DFT results

[ωB97M-V/SMD//B3LYP-D4 with 12 explicit outer waters] [Cu(C5H7O2)(H2O)4]⁺ cation in water, octahedral, doublet, ligand bound by 2 carbonyl O; ligand, in any protonation state: acetylacetonate: total intrinsic atomic orbital charge on the outer waters = 0.23 e
[ωB97M-V/SMD//B3LYP-D4 with 12 explicit outer waters] [Si(C6H4O2)3]2− in water, octahedral, singlet, ligand bound by 6 phenolic O; ligand, in any protonation state: catecholate: total intrinsic atomic orbital charge on the outer waters = -0.47 e
[ωB97M-V/SMD//B3LYP-D4 with 12 explicit outer waters] [CrF2(H2O)3] in water, square pyramidal, quintet: total intrinsic atomic orbital charge on the outer waters = 0.09 e
[ωB97M-V/SMD//B3LYP-D4 with 12 explicit outer waters] [VO2Cl2(OH)]2− in water, trigonal bipyramid, spin singlet: total intrinsic atomic orbital charge on the outer waters = -0.42 e
[ωB97M-V/SMD//B3LYP-D4 with 12 explicit outer waters] [GeF4(OH)(H2O)]− in water, singlet with an octahedral ligand arrangement: total intrinsic atomic orbital charge on the outer waters = -0.08 e
[ωB97M-V/SMD//B3LYP-D4 with 12 explicit outer waters] [Pt(SO4)(H2O)3] in water, square planar, singlet, ligand bound by 1 sulfuryl O; ligand, in any protonation state: sulfate: total intrinsic atomic orbital charge on the outer waters = 0.22 e
[ωB97M-V/SMD//B3LYP-D4 with 12 explicit outer waters] aqueous species Ga(C2H8N2)2(H2O)2³⁺, octahedral, singlet, ligand bound by 4 amine N; ligand, in any protonation state: ethylenediamine: total intrinsic atomic orbital charge on the outer waters = 0.49 e
[ωB97M-V/SMD//B3LYP-D4 with 12 explicit outer waters] [BaF(OH)(H2O)6] in water, geometry: square antiprism, spin state: singlet: total intrinsic atomic orbital charge on the outer waters = -0.11 e
[ωB97M-V/SMD//B3LYP-D4 with 12 explicit outer waters] [Zn(C2H7NO)(OH)(H2O)]⁺ cation in water, tetrahedral, singlet, ligand bound by 1 alcohol OH and 1 amine N, protonated at coordinated alcohol O; ligand, in any protonation state: ethanolamine: total intrinsic atomic orbital charge on the outer waters = 0.16 e
[ωB97M-V/SMD//B3LYP-D4 with 12 explicit outer waters] [VO3Cl]2− in water, tetrahedral coordination, spin singlet: total intrinsic atomic orbital charge on the outer waters = -0.46 e
[ωB97M-V/SMD//B3LYP-D4 with 12 explicit outer waters] [GaCl3(H2O)] in water, tetrahedral coordination, spin singlet: total intrinsic atomic orbital charge on the outer waters = 0.21 e
[ωB97M-V/SMD//B3LYP-D4 with 12 explicit outer waters] [TaO(C2H4NO2)2(OH)(H2O)] in water, pentagonal bipyramidal, singlet, ligand bound by 2 amine N and 2 carboxyl O; ligand, in any protonation state: glycinate: total intrinsic atomic orbital charge on the outer waters = -0.10 e
[ωB97M-V/SMD//B3LYP-D4 with 12 explicit outer waters] [RuF2(OH)2(H2O)2]− in water, spin-1/2 octahedral complex: total intrinsic atomic orbital charge on the outer waters = -0.27 e
[ωB97M-V/SMD//B3LYP-D4 with 12 explicit outer waters] [MoF2(H2O)4]⁺ cation in water, quartet state, octahedral geometry: total intrinsic atomic orbital charge on the outer waters = 0.50 e
[ωB97M-V/SMD//B3LYP-D4 with 12 explicit outer waters] [Hg(NO3)(H2O)5]⁺ cation in water, octahedral, singlet, ligand bound by 1 O; ligand, in any protonation state: nitrate: total intrinsic atomic orbital charge on the outer waters = 0.41 e
[ωB97M-V/SMD//B3LYP-D4 with 12 explicit outer waters] [FeF(H2O)5]²⁺ in aqueous solution, octahedral sextet, five unpaired electrons: total intrinsic atomic orbital charge on the outer waters = 0.73 e
[ωB97M-V/SMD//B3LYP-D4 with 12 explicit outer waters] [Co(NH2OH)2(H2O)4]²⁺ in aqueous solution, octahedral, quartet, ligand bound by 1 O on N and 1 amine N, protonated at O on N and amine N; ligand, in any protonation state: hydroxylamine: total intrinsic atomic orbital charge on the outer waters = 0.38 e
[ωB97M-V/SMD//B3LYP-D4 with 12 explicit outer waters] [VOF4(H2O)]2− in water, spin-1/2 octahedral complex: total intrinsic atomic orbital charge on the outer waters = -0.41 e
[ωB97M-V/SMD//B3LYP-D4 with 12 explicit outer waters] aqueous [Cu(C4H3O6)(H2O)3]⁻, square pyramidal, doublet, ligand bound by 1 alcohol O and 1 carboxyl O, protonated at alcohol O; ligand, in any protonation state: L-tartrate: total intrinsic atomic orbital charge on the outer waters = -0.22 e
[ωB97M-V/SMD//B3LYP-D4 with 12 explicit outer waters] aqueous [RuF(H2O)5]³⁺, octahedral, triplet: total intrinsic atomic orbital charge on the outer waters = 1.21 e
[ωB97M-V/SMD//B3LYP-D4 with 12 explicit outer waters] aqueous [Ge(HO2)(OH)3(H2O)], trigonal bipyramidal, singlet, ligand bound by 1 O, protonated at O; ligand, in any protonation state: peroxide: total intrinsic atomic orbital charge on the outer waters = 0.14 e
[ωB97M-V/SMD//B3LYP-D4 with 12 explicit outer waters] [Co(C2H7NO)2(H2O)2]²⁺ in aqueous solution, octahedral, quartet, ligand bound by 2 alcohol OH and 2 amine N, protonated at coordinated alcohol O ×2; ligand, in any protonation state: ethanolamine: total intrinsic atomic orbital charge on the outer waters = 0.30 e
[ωB97M-V/SMD//B3LYP-D4 with 12 explicit outer waters] [SnCl(H2O)3]⁺ cation in water, SS-4 geometry, singlet spin state: total intrinsic atomic orbital charge on the outer waters = 0.38 e
[ωB97M-V/SMD//B3LYP-D4 with 12 explicit outer waters] [SnF(OH)3(H2O)2] in water, singlet with an octahedral ligand arrangement: total intrinsic atomic orbital charge on the outer waters = 0.10 e
[ωB97M-V/SMD//B3LYP-D4 with 12 explicit outer waters] aqueous [Pb(C5H7O2)(H2O)3]⁺, roughly square pyramidal, singlet, ligand bound by 2 carbonyl O; ligand, in any protonation state: acetylacetonate: total intrinsic atomic orbital charge on the outer waters = 0.11 e
[ωB97M-V/SMD//B3LYP-D4 with 12 explicit outer waters] [Hg(C2O4)(H2O)3] in water, square pyramidal, singlet, ligand bound by 2 carboxyl O; ligand, in any protonation state: oxalate: total intrinsic atomic orbital charge on the outer waters = 0.08 e
[ωB97M-V/SMD//B3LYP-D4 with 12 explicit outer waters] [Ru(C2H7NO)(H2O)4]²⁺ in aqueous solution, octahedral, singlet, ligand bound by 1 alcohol OH and 1 amine N, protonated at coordinated alcohol O; ligand, in any protonation state: ethanolamine: total intrinsic atomic orbital charge on the outer waters = 0.45 e
[ωB97M-V/SMD//B3LYP-D4 with 12 explicit outer waters] aqueous [FeCl2(OH)(H2O)]⁻, tetrahedral, quintet: total intrinsic atomic orbital charge on the outer waters = -0.18 e
[ωB97M-V/SMD//B3LYP-D4 with 12 explicit outer waters] [In(C3H4N2)(OH)(H2O)4]²⁺ in aqueous solution, octahedral, singlet, ligand bound by 1 ring N, protonated at ring N; ligand, in any protonation state: imidazole: total intrinsic atomic orbital charge on the outer waters = 0.49 e
[ωB97M-V/SMD//B3LYP-D4 with 12 explicit outer waters] aqueous [Ru(CH4N2S)(H2O)5]³⁺, octahedral, doublet, ligand bound by 1 S; ligand, in any protonation state: thiourea: total intrinsic atomic orbital charge on the outer waters = 0.85 e
[ωB97M-V/SMD//B3LYP-D4 with 12 explicit outer waters] [Cd(NO3)(H2O)5]⁺ cation in water, octahedral, singlet, ligand bound by 1 O; ligand, in any protonation state: nitrate: total intrinsic atomic orbital charge on the outer waters = 0.38 e
[ωB97M-V/SMD//B3LYP-D4 with 12 explicit outer waters] [Ru(C2H3N3)(H2O)5]²⁺ in aqueous solution, octahedral, singlet, ligand bound by 1 ring N, protonated at ring N; ligand, in any protonation state: 1,2,4-triazole: total intrinsic atomic orbital charge on the outer waters = 0.42 e